Computed values

LAK on r2SCAN geometries predicts that an O atom (bonded to 3 In; to 3 In and 1 Zn without the defect; 3.84 Å from the defect) at interstitial H (charge -1; as a hydroxyl; nearest metals In at 2.4 Å, In at 2.7 Å, In at 2.7 Å, In at 2.8 Å and Zn at 2.8 Å) in In-Zn-O in the amorphous phase (In:Zn at. ratio 2:1) (remark: such values missed their lab check; a learned potential made the glass; the structure isn't a minimum in HSE06; it may ionize in a larger cell; metals trap two of the electrons, and in HSE06 such forms are almost never as stable as charge +1) has a ¹⁷O QCC (C_Q) of -4.15 MHz.
LAK on r2SCAN geometries gives an O atom (bonded to 3 Ga and 1 Zn; 3.44 Å from the defect) at an O vacancy holding two H (charge 0; as two H on metals; the missing O was bonded to 3 Ga; nearest metals Ga at 1.8 Å, Ga at 2.1 Å, Ga at 2.2 Å, Ga at 3.1 Å and Zn at 3.4 Å) in Ga-Zn-O in the amorphous phase (Ga:Zn at. ratio 5:1) (remark: such values missed their lab check; a learned potential made the glass) a ¹⁷O QCC (C_Q) of 1.54 MHz.